Task: estimate the a fit to the RPA's screening (on r2SCAN's bands) result for Ag2HgS2Se2Si (C2).
Answer: range-separation parameter of the model dielectric function 1.23 Å⁻¹